Computed values

compound & symmetry & system & method & remark & electron band mass [m₀] & measured \\
\hline
tetragonal Sn2AlLiP4 & I-4 & - & DFT-PBE & doubtful & 0.23 & - \\
trigonal AlRhLi2O4 & P-3m1 & - & DFT-PBEsol & - & 0.89 & - \\
Rb2Ca2Cl5Br & Cmmm & - & LDA (VWN) & - & 0.40 & - \\
hexagonal Y3NaS3TeSe & P-6 & - & DFT-PBEsol & - & 0.52 & - \\
monoclinic Cu7KO4 & C2/m & - & DFT-PBE & - & 1.12 & - \\
SiBr4 & P21/c & at 1.5 GPa & PBEsol+D3(BJ) & - & 0.92 & - \\
Zn4GeSiO8 & I-4 & +4.5% uniaxial strain along [100] & DFT-PBE & - & 0.29 & - \\
orthorhombic CaCO3 (calcium carbonate) & Pnma & uniaxial strain ∥ [001]: -2% & DFT-PBE & - & 1.44 & - \\
zinc-blende copper(I) chloride & F-43m & - & DFT (LDA) & - & 0.16 & electron mass = 0.43 m_e \\
trigonal Ga3ScO6 & P-3m1 & fixed ScIn3O6 cell & DFT-PBE & - & 0.19 & - \\
tetragonal ordered PbZr0.5Ti0.5O3 & I4/m & biaxially strained by -1% in the (110) plane & DFT-PBEsol & doubtful & 0.77 & - \\
monoclinic ordered W0.5Mo0.5S1.75Se0.25 & Pm & -1.5% (001) biaxial strain, out-of-plane dimension fixed & GFN1-xTB (tight binding) & doubtful & 1.14 & - \\
MgZn4O5 & R3m & at 5 GPa & DFT-PBE & - & 0.17 & - \\
alpha-titanium nitride bromide & Pmmn & +1.5% (001) biaxial strain, out-of-plane dimension fixed & LDA+U & doubtful & 0.40 & - \\
orthorhombic BiZnBa2Sb & Ima2 & +2.4% (100) biaxial strain, out-of-plane dimension fixed & DFT (LDA) & - & 0.68 & - \\
monoclinic ZrGeSi2O8 & Pm & - & r2SCAN+D3(BJ)-ATM & - & 0.76 & - \\
rhombohedral Pb3BaS2Se2 & R-3m & - & DFT-PBE & - & 0.20 & - \\
rhombohedral LiBiO3 (lithium bismuthate) & R-3 & - & DFT-r2SCAN & - & 0.38 & - \\
monoclinic In3Sc4N7 & C2/m & uniaxial strain ∥ [010]: +2% & optB88-vdW & - & 0.91 & - \\
MgZnTe2 & Cm & - & DFT-r2SCAN & - & 0.17 & - \\
rhombohedral In2Cs2Br3F3 & R3m & +3.6% (0001) biaxial strain, out-of-plane dimension fixed & DFT-PBE & - & 0.65 & - \\
hexagonal AlS (aluminum monosulfide) & P6_3mc & fixed GaS cell & DFT (LDA) & - & 0.51 & - \\
orthorhombic TiSiO4 (titanium orthosilicate) & Cmmm & biaxially strained by +1% in the (001) plane & DFT (LDA) & - & 0.80 & - \\
orthorhombic Ti2ZrPb3O9 & Pmm2 & biaxially strained by +2% in the (100) plane & DFT-PBEsol & doubtful & 1.16 & - \\